Computed values

adsorbate-free Si(100) with buckled Si-Si dimers in a p(2×2) arrangement, surface Si atom (bonded to 3 Si, and to Cl of the adsorbate; 0.4 Å below the adsorbate-free surface's top heavy atom) beside intact adsorbed AlMe2Cl, surface concentration Γ = 0.85 nm⁻² / HSE06 ΔSCF on r2SCAN+rVV10 geometries (remark: its lab check passed, but had no case like this; partly dissociated, with a bond stretched by over 18%; at best metastable, as a reacted form is lower) / binding energy Eb of the silicon 2p3/2 level with respect to the vacuum level of the surface without adsorbates (calibrated to one measured line): 105.15 eV / Si 2p3/2 binding energy shift relative to the substrate peak: 0.85 eV
amorphous SiO2 with 4.1 F atoms/nm², surface Si atom (bonded to 4 O, and to N of the adsorbate; 3.0 Å below the adsorbate-free surface's top heavy atom) beside intact adsorbed imidazole, surface concentration Γ = 0.69 nm⁻² / r2SCAN ΔSCF on r2SCAN+rVV10 geometries (remark: its lab check passed, but had no case like this; one small patch, and a learned potential made the glass; the surface is metastable, as it has a lower form) / binding energy Eb of the silicon 2p3/2 level with respect to the vacuum level of the surface without adsorbates (calibrated to one measured line): 109.22 eV / Si 2p3/2 binding energy shift relative to the substrate peak: -0.29 eV / Si 2p3/2 CLS in the initial-state approximation, relative to the substrate peak: -0.03 eV / final-state component of the Si 2p3/2 CLS (referenced to the substrate line): -0.26 eV